isolated C adatom on Ta(100) by r2SCAN+rVV10 (remark: not checked against measurements) -> E_ads (vs. isolated atom, negative = bound) -9.578 eV
hexagonal La2O3, (Hf_La–Hf_La) defect complex, charge +1, spin 1/2, about C1 symmetry, nucleus: La with 7 O at 2.38 to 3.04 Å, 3.48 Å from the atom with the most spin, mean of 2 alike by r2SCAN on HSE06 geometries (remark: this charge is never the stable one) -> spin-up minus spin-down electron count in the atom's Voronoi cell 0.108 electrons
InAl3As4 (space group P-43m), interstitial Si, an ordered alloy, with the pure elements as reservoirs by rev-vdW-DF2 with HSE06 band edges (remark: a lower state may be missing; not checked against measurements) -> formation energy ΔE_f with the Fermi level at the center of the bandgap 3.57 eV, favoured charge state with the Fermi energy at the middle of the band gap 2 e
otherwise clean GaAs(110), reaction In(CH3)2* → InCH3* + CH3* (decomposition of an adsorbed fragment; the group's CH3 moves to a surface Ga atom that is three or more bonds from its site, and its In atom bonds to a surface As atom that is two bonds from its site) at two bonded surface atoms (Ga-CH3 and As-In(CH3)2), 1.35 nm² cell by ωB97M-V//r2SCAN+rVV10 (remark: r2SCAN+rVV10 missed its lab check on barriers; the saddle covers only part of the step; the surface rearranged as it relaxed) -> activation energy (largest minimum-to-saddle rise) 0.38 eV
ZrHfO4 (space group Pc), (Ti_Hf–C_O) defect complex, polar orthorhombic phase, Hf and Zr in alternate (001) planes, charge +1, spin 1/2, on the O site with 2 Hf and 1 Zr at a mean 2.11 Å, about C1 symmetry, nucleus: C with 1 O at 1.38 Å, 1 Ti at 2.02 Å, 1 Hf at 2.29 Å and 2 Zr at 2.59 to 2.94 Å, part of the defect and with the most spin by r2SCAN on HSE06 geometries (remark: this charge is never the stable one) -> spin-up minus spin-down electron count in the atom's Voronoi cell 0.597 electrons
amorphous-phase Al3O3N, reaction Al-O + HBr → Al-Br + H-O of one molecule with one Al-O bond, at one 1.76 Å bond picked as typical, with the attacked Al bonded to 2 O and 2 N, and the leaving O to 3 Al at angles of 93° and 137° to the bond, with the molecule beside it, before it reacts by r2SCAN+rVV10 (remark: a learned potential made the glass; other bonds change too) -> q_Bader(attacked Al) 2.44 e, Bader charge q(O) of the leaving atom -1.67 e, QTAIM charge of the molecule's Br atom -0.20 e, Bader charge on the transferred H atom 0.10 e
CdTe (space group F-43m), interstitial H at the Te core of the 30° Shockley partial, Burgers vector 1/6⟨112⟩, line along ⟨110⟩, glide plane (111), lowest core structure found, one defect per 18.5 Å of line by HSE06 on r2SCAN geometries (remark: not checked against measurements) -> ground-state charge of the core-segregated defect, Fermi level 57% of the gap above the valence band edge 1 e, most stable charge state in the bulk with the Fermi level 57% of the way up the gap 1 e, Fermi level above the bulk VBM at which the defect in the bulk changes between charge states +1 and -1 1.34 eV
(101) surface of α-cristobalite SiO2 with a single-silanol density of 4.9 nm⁻², O atom (in C3H9O4Si; bonded to 2 O) of the adsorbed product of the step O-SiHMe(OEt)* + O3 → O-SiH(OEt)(OOOMe)* (earlier: SiHMe(OEt)2 binds at O-H and loses OEt as EtOH), 0.61 nm⁻² coverage by HSE06 ΔSCF on r2SCAN+rVV10 geometries (remark: not checked against measurements; the product may have lower forms; less sure, as electrons probably drifted into a level that the hole pulls down) -> O 1s BE shift relative to gas-phase O3, O bonded to 2 O -6.80 eV
SiI3N(C(CH3)(NCH(CH3)2))(CH(CH3)2)* → iPr-amd* + SiI3* on Ni/Si-terminated NiSi(010) (axes b < a < c), iPr-amd: N,N'-diisopropylacetamidinate by harmonic transition-state theory on optB88-vdW//rev-vdW-DF2 (remark: the same calculation in rev-vdW-DF2 missed its lab check on barriers; the surface itself rearranges; a lower path, on which other bonds change too, may exist; only an estimate, as no saddle converged; further bonds break past the saddle) -> log10 of the reaction probability per gas-surface collision at 300 °C -3.6
CH3CHOH adsorbate on Rh(111) precovered with acetylacetonate (acac) at an areal density of 1.9 nm⁻², 1.57 nm² cell, acac: acetylacetonate by rev-vdW-DF2 -> nearest surface Rh distance from adsorbate C 2.09 angstrom, nearest surface Rh distance from adsorbate O 2.20 angstrom, longest C–H bond in the adsorbed species 1.11 angstrom, C–C bond length in the adsorbate 1.51 angstrom, internal C-O bond length of the adsorbate 1.45 angstrom, internal O-H bond length of the adsorbate 1.01 angstrom
the reaction SiH3SiH* → SiH3* + SiH* on Sc/Si-terminated ScSi(010) (axes c < a < b) by harmonic transition-state theory on r2SCAN+rVV10//rev-vdW-DF2 (remark: the same calculation in rev-vdW-DF2 missed its lab check on barriers; the saddle has no imaginary mode on a rigid slab) -> log10 k_fwd (s⁻¹) at 200 °C 9.8, log10 k_fwd (s⁻¹) at 300 °C 10.3, log10 k_fwd (s⁻¹) at 400 °C 10.7, 300 °C reverse rate constant per site at unit coverages, log10(k/s⁻¹) 5.9
isolated V adatom on Ru(10-10) by r2SCAN+rVV10 (remark: this method missed its lab check on metal adatoms; the slab's magnetism may be an artefact) -> E_ads (vs. isolated atom, negative = bound) -5.077 eV